Calculated properties

Crystal	Symmetry	Method	Result
SrAg2Al	R-3m	r2SCAN	average volume of strontium atoms by Bader partitioning 21.6 Å3; average volume of silver atoms by Bader partitioning 29.3 Å3; average volume of aluminum atoms by Bader partitioning 18.6 Å3
BiCuNiSe3	P212121	r2SCAN	average volume of bismuth atoms by Bader partitioning 26.0 Å3; average volume of copper atoms by Bader partitioning 14.4 Å3; average volume of nickel atoms by Bader partitioning 13.6 Å3; average volume of selenium atoms by Bader partitioning 25.6 Å3
Y4Fe3Al16	P4/mmm	r2SCAN	average volume of yttrium atoms by Bader partitioning 15.6 Å3; average volume of iron atoms by Bader partitioning 27.9 Å3; average volume of aluminum atoms by Bader partitioning 16.4 Å3
Al4B6O15	R3	r2SCAN	average volume of aluminum atoms by Bader partitioning 3.1 Å3; average volume of boron atoms by Bader partitioning 1.5 Å3; average volume of oxygen atoms by Bader partitioning 14.5 Å3
Ba2PbB6O12	R-3c	r2SCAN	average volume of barium atoms by Bader partitioning 25.3 Å3; average volume of lead atoms by Bader partitioning 22.0 Å3; average volume of boron atoms by Bader partitioning 1.6 Å3; average volume of oxygen atoms by Bader partitioning 16.6 Å3
FeCo4Ga	C2/m	r2SCAN	average volume of iron atoms by Bader partitioning 10.8 Å3; average volume of cobalt atoms by Bader partitioning 11.5 Å3; average volume of gallium atoms by Bader partitioning 12.1 Å3
Zr4CuInN2	P-6m2	r2SCAN	average volume of zirconium atoms by Bader partitioning 14.4 Å3; average volume of copper atoms by Bader partitioning 21.9 Å3; average volume of indium atoms by Bader partitioning 27.3 Å3; average volume of nitrogen atoms by Bader partitioning 12.5 Å3
Y2Au5Al3	Cmc21	r2SCAN	average volume of yttrium atoms by Bader partitioning 15.1 Å3; average volume of gold atoms by Bader partitioning 27.2 Å3; average volume of aluminum atoms by Bader partitioning 8.6 Å3